- ordered CaMgGe0.5Si0.5 (P4mm, tetragonal), nitrogen substitutional on germanium: r2SCAN with HSE06 band edges number of unpaired electrons (q = +1) 0.00, number of unpaired electrons (q = 0) 1
- Pb4ZrTi3O12 (I4mm), N on O's site, site 8d at 0.25 0 0.82: r2SCAN with HSE06 band edges number of unpaired electrons (q = +1) 2, number of unpaired electrons (q = 0) 1, number of unpaired electrons (q = -1) 0.00
- YNiSb (F-43m, cubic), oxygen substitutional on antimony: r2SCAN with HSE06 band edges number of unpaired electrons (q = +1) 0.00, number of unpaired electrons (q = 0) 1
- Hf3Ni4Bi4 (I-42m, tetragonal), oxygen substitutional on bismuth, 4c site (0, 0.5, 0): r2SCAN with HSE06 band edges (remark: further charges may be stable) number of unpaired electrons (q = 0) 1, number of unpaired electrons (q = -1) 0.00
- beta-dimagnesium silicate, lithium substitutional on magnesium, Wyckoff position 4a (0, 0, 0): r2SCAN with HSE06 band edges (remark: further charges may be stable) number of unpaired electrons (q = 0) 1, number of unpaired electrons (q = -1) 0.00
- Sr2TaN3 (C2/c), Ta vacancy: r2SCAN with HSE06 band edges number of unpaired electrons (q = +3) 0.00, number of unpaired electrons (q = +1) 0.00, number of unpaired electrons (q = 0) 1, number of unpaired electrons (q = -1) 0.00, number of unpaired electrons (q = -3) 0.00, number of unpaired electrons (q = -4) 1
- sulvanite-type copper vanadium selenide, selenium vacancy: r2SCAN with HSE06 band edges (remark: further charges may be stable) number of unpaired electrons (q = +1) 1, number of unpaired electrons (q = 0) 0.00
- Cu2BeSnS4 (I-42m), Cu on Sn's site: r2SCAN with HSE06 band edges (remark: further charges may be stable) number of unpaired electrons (q = -1) 2
- BaZn(BO3)F (P-6, hexagonal), iron substitutional on zinc: r2SCAN with HSE06 band edges number of unpaired electrons (q = +1) 5, number of unpaired electrons (q = 0) 4
- LiAsSe2 (Cc), N on Se's site, site 4a at 0.26 0.29 0.28: r2SCAN with HSE06 band edges number of unpaired electrons (q = +1) 0.00, number of unpaired electrons (q = 0) 1, number of unpaired electrons (q = -1) 0.00
- P2Te2O9 (Cc, monoclinic), carbon substitutional on oxygen, Wyckoff position 4a (0.07, 0.09, 0.17): r2SCAN with HSE06 band edges (remark: further charges may be stable) number of unpaired electrons (q = +4) 0.00, number of unpaired electrons (q = +3) 1, number of unpaired electrons (q = +2) 0.00, number of unpaired electrons (q = 0) 2, number of unpaired electrons (q = -1) 1, number of unpaired electrons (q = -2) 0.00
- zinc hexafluorostannate (ZnSnF6) (R-3, rhombohedral), aluminum substitutional on tin: r2SCAN with HSE06 band edges (remark: further charges may be stable) number of unpaired electrons (q = 0) 1, number of unpaired electrons (q = -1) 0.00